First-principles data

Q: What does r²SCAN+SOC give for the (001) surface of Pt₃Ti₂ [Cmcm, orthorhombic] (slab thickness = 9.2 Å)?
A: The work function is 4.59 eV.

Task: estimate the DFT-r2SCAN result for the (101̄0) surface of Zn₆Ti₂Sc [P6/mmm, hexagonal] (slab thickness = 19.1 Å).
Answer: work function 4.61 eV

Task: estimate the DFT (LDA) result for the (010) surface of Nb2VSe4 [C2/m] (5.2 Å film) (remark: not the ground state; doubtful).
Answer: work function 4.92 eV

Q: What does DFT-HSE06 give for a slab cut parallel to the (001) plane of Ga₂PtLa (≈9-Å-thick layer with the outermost Ga substituted by Sn, indices in the ordered crystal's lattice basis)?
A: The work function is 4.34 eV.

Task: estimate the DFT (LDA) result for an isolated sheet of ZrTe.
Answer: work function 3.98 eV

Q: What does MVS give for a slab cut parallel to the (100) plane of Au₈Pd₂Y (≈7-Å-thick layer with the outermost Au substituted by Li, indices in the ordered crystal's lattice basis)?
A: The work function is 3.78 eV.

Q: What does DFT-r2SCAN give for the (110) surface of NiIr₄Mo₅ [P4/mmm, tetragonal] (slab thickness = 7.7 Å)?
A: The work function is 4.64 eV.

Task: estimate the DFT-r2SCAN result for the (100) surface of Zn₃Ca₂ [P4/mbm, tetragonal] (slab thickness = 14.1 Å).
Answer: work function 2.64 eV